At the r2SCAN meta-GGA level, MgLi$_2$SiS$_4$ (I$\bar{4}$2m) shows a stiffness matrix element C33 of 56.31 GPa, a stiffness matrix element C44 of 25.70 GPa, a polycrystalline Poisson's ratio ν (Hill average) of 0.302, an isotropic aggregate V$_P$ of 6.105 km/s, an aggregate shear-wave velocity V$_S$ of 3.253 km/s and an elastic-constant Debye temperature T$_D$ of 398.0 K.

At the DFT (PBEsol) level, InAlPSb (P3m1) shows a stiffness matrix element C33 of 119.6 GPa, a stiffness matrix element C44 of 21.63 GPa, a polycrystalline Poisson's ratio ν (Hill average) of 0.301 and a hardness (Vickers, empirical estimate) of 3.880 GPa.